Calculated properties

Calculations on the oxygen-transfer redox reaction RuCl4(g) + N2O(g) → RuOCl4(g) + N2(g) with PBE0-D3(BJ)//ωB97X-D3(BJ) (remark: the same calculation in ωB97M-V missed its lab check on activation energies; a ground state's spin is unsure; spin-contaminated; a far lower saddle may exist) yield an enthalpy of activation at 298 K (singlet pathway, from separated reactants) of 157.7 kJ/mol.
Calculations on a Zn atom (bonded to 5 O; 3.21 Å from the defect) at an O vacancy holding one H (charge -1; as H on metal; the missing O was bonded to 1 In, 2 Ga and 1 Zn; nearest metals Ga at 1.5 Å, Zn at 1.7 Å, In at 2.4 Å, Ga at 2.5 Å and Ga at 2.9 Å) in InGaZnO4 (amorphous) with DFT-r2SCAN (remark: such values missed their lab check; a learned potential made the glass; it may ionize in a larger cell; metals trap two of the electrons, and in HSE06 such forms are almost never as stable as charge +1) yield a C_Q(⁶⁷Zn) of 16.5 MHz and an electric field gradient asymmetry parameter of 0.82.